First-principles data

FeCo₃Ni₂ (space group Cmmm); DFT-LDA; magnetic moment per atom 1.42 μB/atom